Simulation summary

Compound; Space group; Theory; Remark; net magnetic moment μ [μ_B/atom]
CaMg30VO32; P4/mmm, tetragonal; r2SCAN+U; the magnetic order is undecided; 0.05
BaGaF5; P212121, orthorhombic; r2SCAN; -; 0.00